When A15 W3Si is calculated with GGA-PBE, the G-modulus is 138 GPa and the elastic modulus (E) is 354 GPa.